DFT results

Formula & Case & Functional & Remark & Quadrupole coupling C_Q of ¹⁷O [MHz] \\
\hline
InGaZnO$_{4}$ (amorphous, low density, 5.24 g/cm³) & O atom (bonded to 2 Ga and 1 Zn; 2.87 Å from the defect) at an O vacancy holding one H (charge -1; as H on metal; the missing O was bonded to 1 Ga and 2 Zn; nearest metals Zn at 1.3 Å, Zn at 1.6 Å, Ga at 1.7 Å, In at 3.1 Å and Zn at 3.5 Å) & LAK on r²SCAN geometries & such values missed their lab check; a learned potential made the glass; metals trap two of the electrons, and in HSE06 such forms are almost never as stable as charge +1 & 4.74 \\